Simulation summary

[r2SCAN] monoclinic MgHgAs8 (space group P2_1, no. 4), temperature: 300: LTC in the direction of easiest heat flow at 300 K from the phonon Boltzmann equation at the r2SCAN level = 0.68 W/m·K, average LTC at 300 K excluding isotope scattering, from r2SCAN Boltzmann transport calculations = 0.62 W/m·K, four-phonon contribution to the total scattering rate of heat-carrying phonons at 300 K (BTE, r2SCAN) = 19.1 %, phonon MFP at 50% of cumulative κL at 300 K from the Boltzmann transport equation with r2SCAN = 11.0 nm, phononic thermal conductivity κph parallel to the crystallographic a axis at 300 K from the BTE at the r2SCAN level = 0.68 W/m·K, BTE-calculated b-direction phonon thermal conductivity κph at 300 K in r2SCAN = 0.53 W/m·K